Simulation summary

bare Ta(110) slab, surface Ta atom (bonded to H and 10 Ta; level with the adsorbate-free surface's top heavy atom) beside reacted AlMe2Cl (split into C2H5Al (on Ta), H (on Ta) and Cl (on Ta)), coverage = 0.81/nm2
functional: PBEsol ΔSCF on r²SCAN+rVV10 geometries
remark: its lab check passed, but had no case like this; other products may be lower
Ta 4f7/2 BE (vs. E_F, one-point calibration to experiment): 21.84 eV
Ta 4f7/2 CLS relative to the substrate component: 0.28 eV

m-ZrO2, Sr_Zr-Nb_Zr, most stable geometry for each charge state
functional: DFT-HSE06
remark: the pair may not be bound; the supercell may bias an open shell's anisotropy; not checked against measurements
biaxial strain coefficient of the formation energy ((001) plane, tensile strain positive) in charge state -3, Fermi energy at the valence-band maximum: -381 meV/%
formation energy change per unit tensile strain under [100] uniaxial stress, q = -3, E_F at the valence band maximum: -187 meV/%

hydroxylated hexagonal La2O3(0001), with 10.0 OH per nm², surface O atom (bonded to H and 2 La, and to Al of the adsorbate; 0.2 Å above the adsorbate-free surface's top heavy atom) beside the adsorbed product of the step O-H* + AlMe3 → O-AlMe2* + CH4, coverage 0.83 per nm²
functional: r²SCAN on r²SCAN+rVV10 geometries
remark: one of several forms of this termination; the surface is metastable, as it has a lower form; the product may have lower forms
ground-state Bader charge of O: -1.44 e

wurtzite-phase CdSe (P6_3mc) with an Al concentration of 2.4×10²⁰ cm⁻³ (1.39% of the Cd sites), periodically arranged neutral impurities, cell dimensions from r2SCAN+rVV10 for the undoped crystal, no spin-orbit interaction
functional: TASK on r²SCAN geometries
remark: not checked against measurements
Fermi energy above the conduction band edge for jellium doping of the pure host to the same electron density: 0.687 eV

bilayer of α-In2Se3-type Al2Te3 (fourfold side down) on α-In2Se3-type Al2Te3 (fourfold side up) with its upper layer shifted 5/6 of the cell's long diagonal from AcBbA AcCbA stacking, sites lettered from the bottom, anions in capitals, AcBbA BaAcB is at 1/3
functional: r²SCAN+rVV10
remark: not checked against measurements
energy relative to AcBbA BaAcB stacking: 45.96 meV per unit cell
vdW gap d_vdW (atomic plane to atomic plane): 3.942 Å

ZnO, H_i-Sn_Zn, spin magnetic moments of 0 and 1 μB in charge states +3 and +2, respectively, metastable in charge state +3
functional: HISS
remark: one charge is never the lowest (negative U); the pair isn't bound at some charges; this method missed its lab check
triple donor level (3+/2+) above E_v: 2.28 eV
triple donor level (3+/2+) below E_c: 1.18 eV

Si, Se_Si-Al_Si, spin-polarized, total moment 0 μB at charge state +1 and 1 μB at charge state 0
functional: DFT-HSE06
remark: such values missed their lab check
reorganisation energy λ for q = +1, starting at the q = 0 equilibrium geometry: 0.05 eV
electron–phonon coupling strength (Huang–Rhys factor) in charge state +1, from the geometry of charge state 0: 2.2
effective vibrational energy ħΩ of the charge +1 state along the +1/0 configuration coordinate: 22 meV
reorganisation energy λ for q = 0, starting at the q = +1 equilibrium geometry: 0.04 eV
electron–phonon coupling strength (Huang–Rhys factor) in charge state 0, from the geometry of charge state +1: 2.0
effective vibrational energy ħΩ of the charge 0 state along the +1/0 configuration coordinate: 21 meV

TiC in #225, Os diffusing by the vacancy mechanism, substitutional on the C site, paired with V_C
functional: PBEsol on r²SCAN geometries
remark: not checked against measurements; an upper bound; activation energies built on it missed their lab check
migration energy for three-dimensional diffusion: 1.75 eV
highest saddle-point energy for solute jumps, relative to the most stable solute–vacancy pair: 0.86 eV

ordered AlSb0.75As0.25 in #215, S_As, atomically ordered alloy
functional: DFT-HSE06
remark: this method missed its lab check
highest stable defect charge state: 1 e
lowest stable charge state: 0.00 e

rearranged form of amorphous Si3N4 with NH2 and NH, one impact of a neutral 25 eV H atom, incident along the normal, aimed at a point 0.1 Å from the highest Si atom, on a line that passes 0.60 Å from H 0.7 Å above the top and 0.66 Å from N at the top, slab at 0 K, depths below the host's highest atom, negative above it
functional: r²SCAN molecular dynamics
remark: one trajectory, not a mean; a learned potential made the glass
depth of the impinging particle after 0.1 fs of simulation time: -3.49 Å
depth of the impinging particle after 1 fs of simulation time: -2.86 Å
depth of the impinging particle after 2 fs of simulation time: -2.23 Å
depth of the impinging particle after 2.9 fs of simulation time: -1.60 Å
depth of the impinging particle after 3.8 fs of simulation time: -0.98 Å
depth of the impinging particle after 4.8 fs of simulation time: -0.36 Å

an O vacancy with added F near the interface of Al2O3 on As-terminated In0.5Ga0.5As(001), 2.8 Å into the amorphous Al2O3 from interface 1, the upper As-terminated (001) face of In0.5Ga0.5As against Al2O3
functional: DFT-r2SCAN
remark: one site in one model; shallow levels aren't counted
stable charge state q for E_F anywhere in the In0.5Ga0.5As band gap: 1 e

surface reaction CH3OH_ads → CH3O_ads + H_ads on Mo(110) with 1.8 × 10¹⁴ cm⁻² of preadsorbed CH2CHCHCH2, lateral cell area: 1.12 nm²
functional: harmonic transition-state theory on rev-vdW-DF2
remark: this method missed its lab check on clean surfaces' barriers; the layer has a lower arrangement that the search missed; any barrier to entering the layer is left out
common logarithm of the reaction probability per surface collision from the gas phase at 300 °C, layer blocking not included: 0.0

bilayer of H-MoSeTe (Se-Mo-Te from the bottom) in AbA BcB stacking, atomic planes listed from the bottom, A/B/C for anions and a/b/c for cations
functional: DFT (LDA)
remark: not checked against measurements
absolute VBM position (referenced to the vacuum above): -4.493 eV
vacuum-aligned CBM (top-side vacuum reference): -3.683 eV

reaction Rh(EtCp)(chd)* → Rh(cyclo[CH2CHCHCHCHCH])(EtCp)* + H* on Rh(100), chd: 1,3-cyclohexadiene
functional: harmonic transition-state theory on RPBE//rev-vdW-DF2
remark: a lower path, on which other bonds change too, may exist; the reactant is unbound in this method, so this means little
log10 k_fwd (s⁻¹) at 200 °C: 4.7
log10 k_fwd (s⁻¹) at 300 °C: 6.0
log10 k_fwd (s⁻¹) at 400 °C: 7.0

reaction Si2H6* → 2 SiH3* on Si-terminated tetragonal MoSi2(112) precovered with 1.8 C6H6 per nm², lateral cell area: 1.65 nm²
functional: rev-vdW-DF2
remark: this method missed its lab check on clean surfaces' barriers
reaction barrier measured from the adsorbed reactant: 0.98 eV
E_TS relative to the gas-phase reactant: 0.47 eV

clean α-Al2O3(1-102) surface, ordered monolayer of the phosphonic acid C8H19O3P (R-PO(OH)2 → RPO3H* + H*, R = octyl, H* on a surface anion), molecular coverage 4.11 nm⁻², 1 per periodic cell
functional: BEEF-vdW on rev-vdW-DF2 geometries
remark: this kind of calculation missed its lab check; such changes were mostly too negative
coating-induced work function change Δφ from the vacuum level shift under flat-band conditions: -1.09 eV

InAs in #216, constant hydrostatic P = 8 GPa, tension ∥ [100], other σ_ij relaxed, σ and ε referenced to the state under P alone
functional: DFT-r2SCAN
volume strain ε_V in tension at ε = 15%: 3.0 %
volume strain ε_V in tension at ε = 17.5%: 3.7 %

m-HfO2, W_Hf-Ca_Hf, charge -2, spin 1, about C1 symmetry, nucleus: Hf with 7 O at 2.04 to 2.24 Å, 3.4 Å from the atom with the most spin
functional: DFT-HSE06
remark: hardly checked against measurements for such a metal; the isotropic part lacks core polarization
isotropic hyperfine coupling constant of ¹⁷⁷Hf: 8.20 MHz
¹⁷⁷Hf anisotropic hyperfine parameter b (A∥ = a + 2b): 0.25 MHz

amorphous indium gallium oxide with an atomic In:Ga ratio of 1:1, O atom (bonded to 2 In and 1 Ga; to 3 In and 1 Ga without the defect; 2.77 Å from the defect) at interstitial H (charge -1; as a hydroxyl; nearest metals Ga at 2.3 Å, Ga at 2.6 Å, In at 2.6 Å, In at 2.9 Å and Ga at 3.1 Å)
functional: DFT-r2SCAN
remark: such values missed their lab check; a learned potential made the glass; metals trap two of the electrons, and in HSE06 such forms are almost never as stable as charge +1; includes a lasting rearrangement of the glass
nuclear quadrupole coupling constant C_Q of ¹⁷O: 3.91 MHz
electric field gradient asymmetry parameter: 0.40

Al3O3N (amorphous), reaction Al-O + HBr → Al-Br + H-O of one molecule with one Al-O bond, one typical 1.84 Å Al–O bond, bonded neighbours: 4 O and 1 N for the target Al, 3 Al for the outgoing O, whose back-bonds lie at 95° and 122° to the bond
functional: transition-state theory on r²SCAN+rVV10
remark: not checked against measurements; a learned potential made the glass; other bonds change too; the attacked bond doesn't fully break; no tunnelling or back reaction
log₁₀(k_0/s⁻¹) at 25 °C, with the zero-point term absorbed into the prefactor k_0: 13.9
log₁₀(k_0/s⁻¹) at 400 °C, with the zero-point term absorbed into the prefactor k_0: 13.4
log₁₀(k_0/s⁻¹) at 900 °C, with the zero-point term absorbed into the prefactor k_0: 13.3

amorphous indium gallium oxide with an atomic In:Ga ratio of 1:5, Ga atom (bonded to 4 O; to 5 O without the defect; 2.31 Å from the defect) at an O vacancy with two H 4.2 and 7.2 Å away (charge +2; as one H on metal and a hydroxyl; the missing O was bonded to 3 Ga; the metals nearest to the vacant site are Ga at 1.9 Å, Ga at 2.2 Å, Ga at 2.3 Å, Ga at 3.0 Å and Ga at 3.0 Å)
functional: DFT-r2SCAN
remark: not checked against measurements; a learned potential made the glass; without the cell's charged background, about 0.2 eV higher per unit of positive charge; with the core hole its sign may differ
Ga 1s binding energy shift without final-state effects, relative to the Ga average in the defect-free film: 0.39 eV
initial-state contribution to the Ga 1s binding energy shift, referenced to the same atom with no defect present: 0.46 eV

the aqueous oxidation of the Si-Si bond of SiH3-SiH3 (a cluster model of silicon) by HO2⁻, 1 further explicit water, etchant at 1 mol/L, multistep oxidation
functional: r²SCAN-D4/SMD//B3LYP-D4
remark: this method missed its lab check; the change with temperature is unreliable; with so few waters the barrier may be far off
common logarithm of the transition-state theory (TST) rate per bond per second in 1 molar etchant at 80 °C: 8.1

the reaction Si2H6* → SiH3SiH2* + H* on Co/Si-terminated CoSi(100) precovered with 3.4 CO per nm², 1.17 nm² cell
functional: r²SCAN+rVV10//rev-vdW-DF2
remark: the same calculation in rev-vdW-DF2 missed its lab check on clean surfaces' barriers; it may split as it lands; no saddle was found on the path; the slab's lower magnetic state isn't used; the top lies below the separated reactants or products
forward barrier on the proposed reaction coordinate, measured from the adsorbed reactant: -0.10 eV

interstitial O atom near the interface of Al2SiO5 with GaN(0001), 0.0 Å into the amorphous Al2SiO5 from interface 2, the N face, (000-1), of GaN against Al2SiO5, bonded to 1 Al + 3 Ga at charge +2, bonded to 1 Ga + 2 Si at charge -2
functional: DFT-HSE06
remark: one site in one model; a metastable level; this method missed its lab check
E(0/-1) − E_V, with E_V of GaN: 2.95 eV
thermodynamic transition level (0/-1), energy below the conduction band edge of GaN: 0.26 eV
0/-1 trap level above the valence band edge of amorphous Al2SiO5: 3.90 eV
E_C − E_t (0/-1, a-Al2SiO5): 1.82 eV
E(-1/-2) − E_V, with E_V of GaN: 2.28 eV
thermodynamic transition level (-1/-2), energy below the conduction band edge of GaN: 0.93 eV